First-principles data

formula; symmetry; functional; remark; result
cubic MgPbF₆; Fm-3m, no. 225; r2SCAN+rVV10+SOC; doubtful; directional harmonic mean hole mass ⟨1/m_h*⟩⁻¹ 2.988 m0
tetragonal Mg₂ZnSe₂Te; I-4m2, no. 119; r2SCAN+SOC; -; conduction-band effective mass 0.19 m0